Q: What does r²SCAN+SOC give for AuAg4In7 (Amm2)?
A: The density of states within about 0.4 eV of the Fermi energy is 0.356 states/eV per atom.

Task: estimate the r²SCAN+D3(BJ) result for the KMgSbCl6 (11-20) surface (P312) (thickness t = 13.4 Å).
Answer: VBM depth below vacuum 6.95 eV

Q: What does HSE give for the W3Mo2Ni (010) surface (Amm2) (thickness t = 9.7 Å)?
A: The calculated E_gap is 0.00 eV.

Q: What does r²SCAN give for the (110) surface of Cs2Pt2NiSe4 (Fmmm) (5.7 Å film)?
A: The VBM depth below vacuum is 3.75 eV.

Task: estimate the r²SCAN result for the La2CoNiO6 (11-20) surface (R-3) (thickness t = 10.9 Å).
Answer: average nearest-neighbor distance 1.980 Å, slab thickness between the outermost nuclei 10.19 Å and minimum nearest-neighbour distance 1.789 Å

Task: estimate the GAM result for AuCu3In (Imma).
Answer: calculated E_gap 0.00 eV

Task: estimate the HSE result for the point defect Nb_U in Na4UO5 (I4/m) (substitution level 1/4).
Answer: calculated largest eigenvalue gap in the neighborhood of the Fermi level 3.191 eV, calculated occupied-unoccupied gap 0.869 eV, net spin magnetic moment per cell 1 Bohr magnetons and largest local magnetic moment (spin contribution) 0.242 Bohr magnetons

Q: What does DFT-LDA give for the (110) surface of W4Pt5Cu (P4/mmm) (7.7 Å film)?
A: The WF is 4.82 eV.